{"compound": "Si(SiH3)2(OH)-H cluster (silicon model) with its Si-H bond oxidized by H2O2 and NH3 in aqueous solution", "system": "3 extra explicit H2O, preassociated etchant at 1 mol/L, multistep oxidation", "method": "ωB97M-V/SMD//B3LYP-D4", "remark": "this method missed its lab check; the change with temperature is unreliable", "Gibbs energy barrier at 80 °C (largest rise from the reactants or any minimum reached first) [kJ/mol]": 110.7, "log10 of the Eyring rate per bond in s⁻¹ (80 °C, 1 mol/L of preassociated etchant)": -3.5}
{"compound": "Si-Cl cleavage reaction between the OH⁻ anion and halogen-etched silicon in aqueous media (cluster model: Si(SiH3)3-Cl)", "system": "direct mechanism with no adduct intermediate, 6 additional explicit waters, etchant concentration 1 mol/L", "method": "ωB97M-V/SMD//B3LYP-D4", "remark": "this method missed its lab check; the change with temperature is unreliable; rough, as its top isn't a saddle", "Gibbs energy barrier at 80 °C (largest rise from the reactants or any minimum reached first) [kJ/mol]": 38.0, "log10 of the Eyring rate per bond in s⁻¹ (80 °C, 1 mol/L of etchant)": 7.2}
{"compound": "Ti-O bond breaking by H2O2(aq), without O-O scission, in TiO2 modeled as a Ti(OH)2F-OTi(OH)3 cluster", "system": "3 added explicit waters, c(etchant) = 1 mol/L, via initial addition of the new group to the metal", "method": "ωB97M-V/SMD//B3LYP-D4", "remark": "this method missed its lab check; the change with temperature is unreliable; the metal has fewer neighbors than in many solids, so may react far more easily than its film; the metal may hold too few waters; ωB97M-V's barriers on metals are below measured ones; forms with a further bridge, which can be much lower, were left out", "Gibbs energy barrier at 80 °C (largest rise from the reactants or any minimum reached first) [kJ/mol]": 50.1, "log10 of the Eyring rate per bond in s⁻¹ (80 °C, 1 mol/L of etchant)": 5.5}
{"compound": "Sn(OH)3–OSn(OH)3 + H3O⁺(aq) (Sn–O acid hydrolysis, SnO2 cluster model)", "system": "with 2 extra water molecules treated explicitly, 1 mol L⁻¹ etchant, via hydrolysis", "method": "ωB97M-V/SMD//B3LYP-D4", "remark": "this method missed its lab check; the change with temperature is unreliable; rough, as its top isn't a saddle; the metal has fewer neighbors than in many solids, so may react far more easily than its film; the metal may hold too few waters; ωB97M-V's barriers on metals are below measured ones; forms with a further bridge, which can be much lower, were left out", "Gibbs energy barrier at 80 °C (largest rise from the reactants or any minimum reached first) [kJ/mol]": 50.0, "log10 of the Eyring rate per bond in s⁻¹ (80 °C, 1 mol/L of etchant)": 5.5, "Gibbs energy barrier at 160 °C (largest rise from the reactants or any minimum reached first) [kJ/mol]": 51.8, "log10 of the Eyring rate per bond in s⁻¹ (160 °C, 1 mol/L of etchant)": 6.7}
{"compound": "aqueous reaction of water with the Sc2O3 model cluster Sc(OH)2(H2O)-OSc(OH)2(H2O) that breaks the Sc–O bond", "system": "3 extra explicit H2O, pure water, hydrolysis reaction", "method": "ωB97M-V/SMD//B3LYP-D4", "remark": "this method missed its lab check; the change with temperature is unreliable; the metal has fewer neighbors than in many solids, so may react far more easily than its film; the metal may hold too few waters; ωB97M-V's barriers on metals are below measured ones; forms with a further bridge, which can be much lower, were left out", "Gibbs energy barrier at 80 °C (largest rise from the reactants or any minimum reached first) [kJ/mol]": 40.0, "log10 of the Eyring rate per bond in s⁻¹ (80 °C, in pure water)": 7.0, "Gibbs energy barrier at 160 °C (largest rise from the reactants or any minimum reached first) [kJ/mol]": 42.3, "log10 of the Eyring rate per bond in s⁻¹ (160 °C, in pure water)": 7.8}
{"compound": "OH⁻ + N(CH3)4⁺ cleavage of the B-O bond, borosilicate glass cluster model B(OH)F-OSi(OH)3, in water", "system": "associative route in 1 M pre-associated etchant with 3 extra explicit solvent waters", "method": "ωB97M-V/SMD//B3LYP-D4", "remark": "this method missed its lab check; the change with temperature is unreliable", "Gibbs energy barrier at 80 °C (largest rise from the reactants or any minimum reached first) [kJ/mol]": 56.1, "log10 of the Eyring rate per bond in s⁻¹ (80 °C, 1 mol/L of preassociated etchant)": 4.6}
{"compound": "Si-N bond breaking by aqueous N(CH3)4⁺/OH⁻ etchant in the Si nitride model cluster Si(NH2)2F-N(SiH3)2", "system": "associative route in 1 M pre-associated etchant with 3 extra explicit solvent waters", "method": "ωB97M-V/SMD//B3LYP-D4", "remark": "this method missed its lab check; the change with temperature is unreliable; ωB97M-V's Si-N barriers are far below those from measured etch rates", "Gibbs energy barrier at 80 °C (largest rise from the reactants or any minimum reached first) [kJ/mol]": 53.5, "log10 of the Eyring rate per bond in s⁻¹ (80 °C, 1 mol/L of preassociated etchant)": 5.0}
{"compound": "aqueous reaction of H2SO5 with GeH2(OH)-GeH3 (a model cluster for germanium) that oxidizes the Ge–Ge bond", "system": "3 extra explicit H2O, preassociated etchant at 1 mol/L, multistep oxidation", "method": "ωB97M-V/SMD//B3LYP-D4", "remark": "this method missed its lab check; the change with temperature is unreliable; B3LYP-D4 and ωB97M-V disagree, so the saddle may be misplaced; probably too high, as this functional overestimates saddles with a long O-O bond; ωB97M-V's barriers for Ge and SiGe are far above those from measured etch rates", "Gibbs energy barrier at 80 °C (largest rise from the reactants or any minimum reached first) [kJ/mol]": 125.4, "log10 of the Eyring rate per bond in s⁻¹ (80 °C, 1 mol/L of preassociated etchant)": -5.7, "Gibbs energy barrier at 130 °C (largest rise from the reactants or any minimum reached first) [kJ/mol]": 133.7, "log10 of the Eyring rate per bond in s⁻¹ (130 °C, 1 mol/L of preassociated etchant)": -4.4}
{"compound": "Si–Si bond scission by OH⁻ in water for the silicon model cluster Si(SiH3)F2–SiH3", "system": "explicit solvation by 4 further H2O, 1 mol dm⁻³ etchant, by an associative mechanism", "method": "ωB97M-V/SMD//B3LYP-D4", "remark": "this method missed its lab check; the change with temperature is unreliable", "Gibbs energy barrier at 80 °C (largest rise from the reactants or any minimum reached first) [kJ/mol]": 41.8, "log10 of the Eyring rate per bond in s⁻¹ (80 °C, 1 mol/L of etchant)": 6.7}
{"compound": "the aqueous cleavage of the Si-O bond of Si(OH)F2-OH by HO2⁻ (keeping its O-O bond)", "system": "3 further explicit waters, etchant at 1 mol/L, associative path", "method": "ωB97M-V/SMD//B3LYP-D4", "remark": "this method missed its lab check; the change with temperature is unreliable", "Gibbs energy barrier at 80 °C (largest rise from the reactants or any minimum reached first, even off the path) [kJ/mol]": 91.6, "log10 of the Eyring rate per bond in s⁻¹ (80 °C, 1 mol/L of etchant)": -0.7}
{"compound": "Si–H bond cleavage by water, assisted by aqueous H3PO4, in Si(SiH3)(OH)2-H (a cluster model of Si)", "system": "explicit solvation by 3 further H2O, 1 mol dm⁻³ etchant, by an associative mechanism", "method": "ωB97M-V/SMD//B3LYP-D4", "remark": "this method missed its lab check; the change with temperature is unreliable", "Gibbs energy barrier at 80 °C (largest rise from the reactants or any minimum reached first) [kJ/mol]": 105.1, "log10 of the Eyring rate per bond in s⁻¹ (80 °C, 1 mol/L of etchant)": -2.7, "Gibbs energy barrier at 160 °C (largest rise from the reactants or any minimum reached first) [kJ/mol]": 120.7, "log10 of the Eyring rate per bond in s⁻¹ (160 °C, 1 mol/L of etchant)": -1.6}
{"compound": "Si–Si scission by aqueous NH4⁺/HF2⁻ in Si(SiH3)3-SiH3 (Si cluster model)", "system": "reactants plus 3 explicit H2O, preformed etchant complex conc. 1 M, direct non-adduct route", "method": "ωB97M-V/SMD//B3LYP-D4", "remark": "this method missed its lab check; the change with temperature is unreliable", "Gibbs energy barrier at 80 °C (largest rise from the reactants or any minimum reached first) [kJ/mol]": 145.3, "log10 of the Eyring rate per bond in s⁻¹ (80 °C, 1 mol/L of preassociated etchant)": -8.6}
{"compound": "reaction of SiF3-N(SiH3)2 (cluster model of silicon nitride) with acetic acid in water that cleaves the Si-N bond", "system": "explicit solvation by 3 further H2O, 1 mol dm⁻³ etchant, by an associative mechanism", "method": "ωB97M-V/SMD//B3LYP-D4", "remark": "this method missed its lab check; the change with temperature is unreliable; another of the molecules may react from a side branch more easily; ωB97M-V's Si-N barriers are far below those from measured etch rates", "Gibbs energy barrier at 80 °C (largest rise from the reactants or any minimum reached first) [kJ/mol]": 59.3, "log10 of the Eyring rate per bond in s⁻¹ (80 °C, 1 mol/L of etchant)": 4.1}
{"compound": "aqueous cleavage of the B-O bond of B(OH)2-OPO(OH)2 (a cluster model of borophosphosilicate glass) by H3PO4", "system": "explicit solvation by 3 further H2O, 1 mol dm⁻³ etchant, by an associative mechanism", "method": "ωB97M-V/SMD//B3LYP-D4", "remark": "this method missed its lab check; the change with temperature is unreliable; a lower path may exist", "Gibbs energy barrier at 80 °C (largest rise from the reactants or any minimum reached first) [kJ/mol]": 29.0, "log10 of the Eyring rate per bond in s⁻¹ (80 °C, 1 mol/L of etchant)": 8.6, "Gibbs energy barrier at 160 °C (largest rise from the reactants or any minimum reached first) [kJ/mol]": 46.4, "log10 of the Eyring rate per bond in s⁻¹ (160 °C, 1 mol/L of etchant)": 7.4}
{"compound": "the aqueous cleavage of the Si-C bond of SiF3-CH2F (a cluster model of a low-k film, as made or after a plasma) by HF", "system": "3 further explicit waters, etchant at 1 mol/L, associative path", "method": "ωB97M-V/SMD//B3LYP-D4", "remark": "this method missed its lab check; the change with temperature is unreliable", "Gibbs energy barrier at 80 °C (largest rise from the reactants or any minimum reached first, even off the path) [kJ/mol]": 129.4, "log10 of the Eyring rate per bond in s⁻¹ (80 °C, 1 mol/L of etchant)": -6.3}
{"compound": "the aqueous cleavage of the Si-O bond of Si(OH)3-OC2H5 (a cluster model of deposited SiO2) by water (helped by H3PO4)", "system": "3 further explicit waters, etchant at 1 mol/L, associative path", "method": "ωB97M-V/SMD//B3LYP-D4", "remark": "this method missed its lab check; the change with temperature is unreliable", "Gibbs energy barrier at 80 °C (largest rise from the reactants or any minimum reached first) [kJ/mol]": 79.3, "log10 of the Eyring rate per bond in s⁻¹ (80 °C, 1 mol/L of etchant)": 1.1, "Gibbs energy barrier at 160 °C (largest rise from the reactants or any minimum reached first) [kJ/mol]": 98.3, "log10 of the Eyring rate per bond in s⁻¹ (160 °C, 1 mol/L of etchant)": 1.1}
{"compound": "SiF3-NHSiH3 + H3PO4 reaction in water (Si–N bond breaking, silicon nitride cluster model)", "system": "explicit solvation by 4 further H2O, 1 mol dm⁻³ etchant, by an associative mechanism", "method": "ωB97M-V/SMD//B3LYP-D4", "remark": "this method missed its lab check; the change with temperature is unreliable; another path, with a much lower barrier, may be taken instead; ωB97M-V's Si-N barriers are far below those from measured etch rates", "Gibbs energy barrier at 80 °C (largest rise from the reactants or any minimum reached first) [kJ/mol]": 47.1, "log10 of the Eyring rate per bond in s⁻¹ (80 °C, 1 mol/L of etchant)": 5.9, "Gibbs energy barrier at 160 °C (largest rise from the reactants or any minimum reached first) [kJ/mol]": 48.4, "log10 of the Eyring rate per bond in s⁻¹ (160 °C, 1 mol/L of etchant)": 7.1}
{"compound": "wet-chemical scission of the organosilicate low-k model compound Si(OSiH3)(CH3)2–OSiH3 at its Si–O bond by OH⁻ plus N(CH3)4⁺ in aqueous medium", "system": "associative route in 1 M pre-associated etchant with 3 extra explicit solvent waters", "method": "ωB97M-V/SMD//B3LYP-D4", "remark": "this method missed its lab check; the change with temperature is unreliable", "Gibbs energy barrier at 80 °C (largest rise from the reactants or any minimum reached first) [kJ/mol]": 69.0, "log10 of the Eyring rate per bond in s⁻¹ (80 °C, 1 mol/L of preassociated etchant)": 2.7}
{"compound": "aqueous cleavage of the Si-O bond of Si(CH3)2-O in the ring Si(CH3)2O(SiH2O) (a cluster model of a low-k organosilicate) by water (helped by H3PO4)", "system": "explicit solvation by 3 further H2O, 1 mol dm⁻³ etchant, by an associative mechanism", "method": "ωB97M-V/SMD//B3LYP-D4", "remark": "this method missed its lab check; the change with temperature is unreliable", "Gibbs energy barrier at 80 °C (largest rise from the reactants or any minimum reached first) [kJ/mol]": 57.9, "log10 of the Eyring rate per bond in s⁻¹ (80 °C, 1 mol/L of etchant)": 4.3, "Gibbs energy barrier at 160 °C (largest rise from the reactants or any minimum reached first) [kJ/mol]": 74.1, "log10 of the Eyring rate per bond in s⁻¹ (160 °C, 1 mol/L of etchant)": 4.0}
{"compound": "OH⁻ attack on a HfF3-OHf(OH)3 cluster representing HfO2 with Hf–O bond rupture in aqueous medium", "system": "with 3 extra water molecules treated explicitly, 1 mol L⁻¹ etchant, via hydrolysis", "method": "ωB97M-V/SMD//B3LYP-D4", "remark": "this method missed its lab check; the change with temperature is unreliable; the metal has fewer neighbors than in many solids, so may react far more easily than its film; the metal may hold too few waters; ωB97M-V's barriers on metals are below measured ones; forms with a further bridge, which can be much lower, were left out", "Gibbs energy barrier at 80 °C (largest rise from the reactants or any minimum reached first) [kJ/mol]": 66.6, "log10 of the Eyring rate per bond in s⁻¹ (80 °C, 1 mol/L of etchant)": 3.0}
{"compound": "aqueous-phase scission of the aluminum–nitrogen bond in Al(OH)2(H2O)-NH2 (a molecular model for AlN) by HCl", "system": "route starting with metal binding of the new group, in 1 M pre-associated etchant with 3 extra explicit solvent waters", "method": "ωB97M-V/SMD//B3LYP-D4", "remark": "this method missed its lab check; the change with temperature is unreliable; the metal has fewer neighbors than in many solids, so may react far more easily than its film; the metal may hold too few waters; ωB97M-V's barriers on metals are below measured ones", "Gibbs energy barrier at 80 °C (largest rise from the reactants or any minimum reached first) [kJ/mol]": 42.9, "log10 of the Eyring rate per bond in s⁻¹ (80 °C, 1 mol/L of preassociated etchant)": 6.5}
{"compound": "OH⁻ attack on a Ge(OH)3-OGe(OH)3 cluster representing GeO2 with Ge–O bond rupture in aqueous medium", "system": "explicit solvation by 6 further H2O, 1 mol dm⁻³ etchant, by an associative mechanism", "method": "ωB97M-V/SMD//B3LYP-D4", "remark": "this method missed its lab check; the change with temperature is unreliable", "Gibbs energy barrier at 80 °C (largest rise from the reactants or any minimum reached first) [kJ/mol]": 22.4, "log10 of the Eyring rate per bond in s⁻¹ (80 °C, 1 mol/L of etchant)": 9.6}